Sb-site Ga in SbYZr (space group I4/mmm) (1/10 substitution) was studied in PBEsol, where its density of states within about 0.4 eV of the Fermi level equals 0.937 states/eV per atom. W substituting for V (site 1 of 3) in TiTa2V3C3 (space group P3m1) (1 in 12) was studied in WC, where its density of states within about 0.4 eV of the Fermi level equals 0.627 states/eV per atom. Ba3CrO9Ta2 (space group P-3m1) was studied in PBEsol, where its density of states within about 0.4 eV of the Fermi level equals 0.132 states/eV per atom, its spin polarisation near the Fermi level equals -78.51 % and its largest spin moment on one atom equals 2.049 μB. Within SG4, Ag9Cu6Pd (space group R3m) (middle pair) (remark: doubtful) is found to have a density of states within about 0.4 eV of the Fermi level of 0.270 states/eV per atom. Se-site P (site 2 of 2) in S3Se2TeZr3 (space group P3m1) (7.14% P substitution) was studied in r2SCAN+SOC, where its density of states within about 0.4 eV of the Fermi level equals 0.175 states/eV per atom. Mo-site Ta (next to 6 S) in Mo3ReS6Se2 (space group Imm2) (1/6 substitution) was studied in r2SCAN+D3(BJ)-ATM, where its density of states within about 0.4 eV of the Fermi level equals 0.148 states/eV per atom. Within r2SCAN, La-site Ba in CuIr2La2 (space group C2/m) (1/12 substitution) is found to have a density of states within about 0.4 eV of the Fermi level of 0.539 states/eV per atom. Within HSE06, the neutral Zn vacancy (site 2 of 4) in Ca3SrZn8 (space group P3m1) (calculated in a cell of 36 atoms) is found to have a density of states within about 0.4 eV of the Fermi level of 0.406 states/eV per atom. AlCd11Fe2 (space group Cm) was studied in r2SCAN, where its density of states within about 0.4 eV of the Fermi level equals 0.403 states/eV per atom, its spin polarisation near the Fermi level equals -33.15 %, its largest spin moment on one atom equals 2.749 μB and its energy of mixing from FeAl6 and FeCd6 in the Cmcm structure equals 35.54 meV/atom. CV2 (space group P-3m1) was studied in mBEEF, where its density of states within about 0.4 eV of the Fermi level equals 0.534 states/eV per atom. Ir-site Ru in Al2Co2IrMn2Pt (space group P-4m2) (1/4 substitution) was studied in r2SCAN, where its density of states within about 0.4 eV of the Fermi level equals 0.428 states/eV per atom, its spin polarisation near the Fermi level equals 45.12 %, its net spin moment of the cell equals 35.63 μB and its largest spin moment on one atom equals 3.419 μB. Within HSE06, Cu-site Si in L12 AuCu3 (1/24 substitution) is found to have a density of states within about 0.4 eV of the Fermi level of 0.233 states/eV per atom. Within r2SCAN, Mg-site Al (12-fold site) in magnesium germanide (Mg2Ge) (space group P4/nmm) (1/16 substitution) is found to have a density of states within about 0.4 eV of the Fermi level of 0.227 states/eV per atom. Within r2SCAN, Ge substituting for Mo (site 1 of 2) in MoN (space group P63/mmc) (1 in 16) is found to have a density of states within about 0.4 eV of the Fermi level of 0.388 states/eV per atom. Ba-site La (12-fold site) in AsBa4 (space group R-3m) (1/28 substitution) was studied in HSE06, where its density of states within about 0.4 eV of the Fermi level equals 0.922 states/eV per atom. Cu-site Zn in dicalcium cuprate (Ca2CuO3) (space group Immm) (1/5 substitution) was studied in r2SCAN, where its density of states within about 0.4 eV of the Fermi level equals 0.128 states/eV per atom. A neutral P interstitial in tetragonal GeP (space group I4mm) (32-atom cell) was studied in r2SCAN, where its density of states within about 0.4 eV of the Fermi level equals 0.248 states/eV per atom. Within r2SCAN+SOC, C-site Si in CLu3Tl (space group Pm-3m) (1/8 substitution) (remark: doubtful) is found to have a density of states within about 0.4 eV of the Fermi level of 0.202 states/eV per atom. Within HSE06, Ta2Nb5Co6 (space group R-3m) is found to have a density of states within about 0.4 eV of the Fermi level of 0.711 states/eV per atom. Neutral interstitial H in NbPt6Sn (space group P4/mmm) (calculated in a cell of 32 atoms) was studied in MS-B86bl, where its density of states within about 0.4 eV of the Fermi level equals 0.590 states/eV per atom. Within WC, Sr4AlIn3 (space group Pm) is found to have a density of states within about 0.4 eV of the Fermi level of 0.400 states/eV per atom. Within PBEsol, Si-site Re in iron disilicide (FeSi2) (space group P4/mmm) (1/16 substitution) is found to have a density of states within about 0.4 eV of the Fermi level of 0.483 states/eV per atom. Within HSE06, a neutral Au vacancy (next to 8 Au and 6 Mg) in Mg2Au4Sn (space group C2/m) (42-atom cell) is found to have a density of states within about 0.4 eV of the Fermi level of 0.256 states/eV per atom. Within PBEsol, AlCeNiSi3 (space group Cmcm) (remark: doubtful: the average over energy may be far from the value at the Fermi level itself, and can even change the other way) is found to have a density of states within about 0.4 eV of the Fermi level of 0.862 states/eV per atom.